{"compound": "WTiGe", "space_group": "P-62m, no. 189", "method": "r2SCAN", "mean atomic volume [Å^3/atom]": 15.7}
{"compound": "spinel Al2CdO4", "method": "PBEsol", "mean atomic volume [Å^3/atom]": 10.6}
{"compound": "CrPtO3", "space_group": "R-3, no. 148", "method": "PBE+U", "mean atomic volume [Å^3/atom]": 11.3}
{"compound": "La2Y2Si3", "space_group": "P-6m2", "system": "at 1.5 GPa", "method": "PET-OMat-S (machine-learned potential)", "mean atomic volume [Å^3/atom]": 30.7}
{"compound": "TlCo2Tb2", "space_group": "C2/c, no. 15", "method": "PBE", "mean atomic volume [Å^3/atom]": 20.4}
{"compound": "HgTi2N2", "space_group": "P4mm, no. 99", "system": "10 GPa", "method": "PET-OMAD-S (machine-learned potential)", "mean atomic volume [Å^3/atom]": 14.5}
{"compound": "Pt2SSe3", "space_group": "P21/m", "method": "GFN1-xTB (tight binding)", "remark": "doubtful: it relaxed to a cell whose proportions differ from the given one's by over 8%", "mean atomic volume [Å^3/atom]": 19.2}
{"compound": "Hg2Pt2O7", "space_group": "Fd-3m, no. 227", "system": "uniaxial strain ∥ [001]: +2%", "method": "PET-OMAD-S (machine-learned potential)", "mean atomic volume [Å^3/atom]": 12.0}